gas-phase ionizing electron–SiCl<sub>2</sub>(OSiH<sub>3</sub>) collision yielding SiCl<sub>2</sub> + SiH<sub>3</sub>O⁺ + 2e (fragment ion rearranged) by r2SCAN-D4//ωB97X-D3(BJ) (remark: not checked against measurements) -> minimum energy thermochemically required for the reaction at 0 K 10.28 eV
the first transition state in the aqueous cleavage of the Si-C bond of Si(OSiH3)(OH)2-CH3 (a cluster model of a low-k organosilicate) by water, 3 further explicit waters, in pure water, associative path; at this point: Si-O forms and 2 H transfers by B3LYP-D4/C-PCM -> Si–C distance to the leaving group 1.880 Å, imaginary-mode frequency ν<sub>i</sub> (magnitude) 741 cm⁻¹, forming Si–O bond distance 1.840 Å, attack angle relative to the bond to the leaving group 94 degrees
zinc-blende SiGe [F-43m], Ag on Si's site, an ordered alloy, in its lowest form at each charge by r2SCAN (remark: the spin is unsure; not checked against measurements) -> principal value of the isotropic elastic dipole tensor, P, for q = 0 (positive = expansive) 3.7 eV
gaseous iPr-fmd, name: the neutral radical of the N,N'-diisopropylformamidinato ligand by ωB97M-V//ωB97X-D3(BJ) (remark: not checked against measurements) -> vertical ionization potential 8.89 eV, adiabatic ionization potential with rearrangement of the cation 5.61 eV, VEA 1.81 eV, vertical detachment energy (VDE) of the anion 2.08 eV
reaction of SiH<sub>2</sub>Cl<sub>2</sub> with CH<sub>3</sub>CH(CH<sub>3</sub>)OH to form SiHCl<sub>2</sub>OCH(CH<sub>3</sub>)<sub>2</sub> and H<sub>2</sub> in the gas phase by ωB97M-V//ωB97X-D3(BJ) (remark: this method missed its lab check on activation energies) -> enthalpy barrier at 298 K with respect to the free reactants on the singlet potential energy surface 101.2 kJ/mol
YAl<sub>2</sub>Si<sub>2</sub> [P-3m1, #164], at the r2SCAN equilibrium geometry by r2SCAN + Boltzmann transport with a constant mean free path (remark: not checked against measurements) -> transverse orbital magnetoresistance Δρ/ρ at Bλ = 100 T nm (averaged over three axes) 0.73 %, transverse orbital magnetoresistance Δρ/ρ at Bλ = 1000 T nm (averaged over three axes) 28 %, longitudinal orbital MR (three-axis average, field × mean free path = 100 T nm) 0.63 %, longitudinal orbital MR (three-axis average, field × mean free path = 1000 T nm) 29 %
Nb adatom on a free-standing 1H-NbS<sub>2</sub> monolayer with a V_S2 column vacancy (top and bottom S of the same column missing), relaxed adsorption geometry by rev-vdW-DF2 (remark: the same calculation in r2SCAN+rVV10 missed its lab check) -> distance from the sheet's mid-plane 1.67 Å
amorphous SiO<sub>2</sub> surface bearing 4.1 OH groups per nm², RuO4 adsorbed on a full inhibitor layer of HCOOH (bound by HCOOH + OH* → CHO2* + H2O; 4.1 per nm²), less one molecule per cell,, A = 1.45 nm², P = 10 Pa by transition-state theory on optB88-vdW//r2SCAN+rVV10 (remark: not checked against measurements; one patch of a glass that a learned potential made; the slab has a lower form; with estimated vibrations) -> log10 θ<sub>eq</sub> of the intact molecule at 250 °C, neglecting reactions -5.0
amorphous InGaZnO<sub>4</sub> quenched at 3 K/ps, O atom (bonded to 1 In, 2 Ga and 1 Zn; 2.90 Å from the defect) at an O vacancy (charge +2; the missing O was bonded to 1 In, 1 Ga and 1 Zn; nearest metals Zn at 2.3 Å, Zn at 2.8 Å, Ga at 3.0 Å, Ga at 3.0 Å and In at 3.2 Å) by r2SCAN (remark: not checked against measurements; a learned potential made the glass; without the cell's charged background, about 0.2 eV higher per unit of positive charge; with the core hole its sign may differ) -> initial-state O 1s core-level binding energy shift relative to the O average in the defect-free film 0.44 eV, initial-state contribution to the O 1s binding energy shift, referenced to the same atom with no defect present 0.15 eV
amorphous GaF3, top Ga atom (originally bonded to 5 F) carrying 3 CH3 (the surface has 3 F fewer), 1.39 nm² cell by r2SCAN+rVV10 (remark: a state may be metastable; one site of one small amorphous model) -> QTAIM charge of the Ga atom 1.42 e, total ligand charge by Bader partitioning -0.92 e, outward displacement of the Ga atom 1.78 Å, shortest bond length between the Ga atom and the surface 1.97 Å, number of bonds still linking the Ga atom to the surface 1
GaN, layered hexagonal, buckling suppressed by constraint, Zr dopant on 12.5% and compensating V<sub>cation</sub> on 4.17% of cation sites, relaxed lattice parameters and positions (zero stress), one Ga<sub>40</sub>Zr<sub>6</sub>N<sub>48</sub> SQS, no configurational averaging by HSE06 on r2SCAN+rVV10 geometries (remark: not checked against measurements) -> valence band offset relative to the wurtzite phase (anion-aligned) 0.06 eV, LUMO level relative to the wurtzite phase's LUMO, aligned at the anions -0.04 eV
Ag(001)/P4mm-KNbO<sub>3</sub>(001)/Ag(001) junction in short circuit, thickness 16 cation planes, terminated by NbO<sub>2</sub> at the lower and KO at the upper interface, face-centered cubic silver strained to match the film, abrupt junctions, single domain, P spontaneously reversed to point to the top electrode by RPBE on r2SCAN+rVV10 geometries (remark: not checked against measurements; sensitive to the k-mesh; carriers spilled into the film in r2SCAN+rVV10, so barriers and fields reflect a pinned band edge, not the interface) -> E<sub>⊥</sub> in the film (normal to the film plane, negative if opposing P) 3.6 MV/cm
Mo [Im-3m], free-standing 2.23 nm thick (110) film, 10 atomic layers, 300 K, current along [001] by r2SCAN (remark: not checked against measurements) -> ballistic electrical conductance per unit transverse length 36.4 G₀/nm, ballistic conductance per unit cross-sectional area 1.26 ×10¹⁵ S/m², per-area ballistic conductance ratio (G/A)/(G/A)_bulk 1.03, fraction of bulk conductivity at the same constant scattering time 0.911
first intermediate in the aqueous cleavage of the Zr-N bond of ZrF3-NHZr(OH)3 (a cluster model of the oxidised surface of a nitride of Zr) by H2O2 (keeping its O-O bond), 3 further explicit waters, etchant at 1 mol/L, a path on which the metal first binds the new group; at this point: with the bond whole and a new group other than water on the metal by ωB97M-V/SMD//B3LYP-D4 -> WBI of the Zr–N bond to the leaving group 0.41, IAO charge on the central Zr atom 1.84 e, IAO atomic charge on the departing N atom -0.98 e
dissociation of adsorbed C<sub>2</sub>H<sub>2</sub> into 2 adsorbed CH on the Si-terminated Mo<sub>5</sub>Si<sub>3</sub>(110) surface by harmonic transition-state theory on r2SCAN+rVV10//rev-vdW-DF2 (remark: the same calculation in rev-vdW-DF2 missed its lab check on barriers) -> 200 °C forward rate constant, log10(k/s⁻¹) -4.1, 300 °C forward rate constant, log10(k/s⁻¹) -1.0, 400 °C forward rate constant, log10(k/s⁻¹) 1.1, base-10 logarithm of the per-site reverse rate constant in s⁻¹ at 300 °C and unit coverages -1.3, base-10 logarithm of the reactive sticking coefficient at 300 °C 0.0
gas-phase dissociative ionization e⁻ + YH(NHMe)2 → YH(NHMe) + NHMe⁺ (rearranged) + 2 e⁻ by ωB97M-V//ωB97X-D3(BJ) (remark: not checked against measurements) -> minimum energy thermochemically required for the reaction at 0 K 9.91 eV